Computed values

Formula	Space group	Functional	Remark	Conduction-band effective mass [m₀]
Al2TeS	C2/m	r2SCAN+D3(BJ)	-	0.45
YBiO₂I₂	#99	HSE06+D3(BJ)	-	0.25
Mg₃ZnSn₂O₈ (magnesium zinc tin oxide)	#166	GGA-PBEsol	-	0.24
CaBiO₃ (calcium bismuth oxide)	#146	r2SCAN meta-GGA	doubtful	4.19
GaAlSe₂ (gallium aluminum selenide)	#187	r2SCAN+D3(BJ)	-	0.58
HfZr₂SiO₈	#121	r2SCAN meta-GGA	-	1.51
NaAlSiO₄	#82	r2SCAN meta-GGA	-	0.49
CdAsO₂Cl	#11	PBEsol+D3(BJ)	-	0.82
Ga₃In₂As₄Sb	#8	HISS	-	0.06
HfZrTiTeS5	P1	r2SCAN+rVV10	doubtful	0.67
BaHSI	#186	MS0	-	0.79
ScGaAlN₃ (scandium gallium aluminum nitride)	#186	GGA-PBEsol	-	0.27
MgPbCdZnTe₄	#10	TASK	doubtful	0.18
Ta-Mn-Co-Al compound TaMnCoAl	#216	mTASK	-	1.01
Sr₄BaS₅ (strontium barium sulfide)	#139	WC	-	0.40
Cs3RbO4	C2	GAM	-	1.29
In₂SbAsS₆	#31	PBEsol+D3	-	0.40
LiICl₂	#166	r2SCAN meta-GGA	doubtful: it relaxed to a cell whose proportions differ from the given one's by over 8%	1.80
In₂AlGaB₂N₆	#1	DFT-LDA	-	0.37
Cd₄Zn₃S₅Te₂	#160	HISS	-	0.17
InAlCl₆ (indium aluminum chloride)	#5	rVV10	-	0.69
KZnHgAlS4	C2	r2SCAN+D3(BJ)+SOC	-	0.25
NaMgBN₂	#119	GGA-PBEsol	-	0.46
MgBeSi₂As₄	#82	GGA-PBEsol	-	0.44
Ga₄PAsSb₂	#25	DFT-LDA	doubtful: the gap is so narrow that the bands may be inverted	0.02
C5As4	R3c	PBEsol+D3(BJ)	doubtful	3.11
InGaB₃P₅	#8	r2SCAN meta-GGA	-	0.37
FrYSe₂ (francium yttrium selenide)	#166	MS0	-	0.48
Na₄Be₄As₃P	#107	AM05	doubtful	0.38
Cu₂InGaO₄ (copper indium gallium oxide)	#10	mBJ	-	0.58
Pb7S3Se4	R3m	HSE06 hybrid DFT	doubtful	0.15
Cs₂Pb₂I₂Cl₃Br	#38	GGA-PBEsol	-	0.18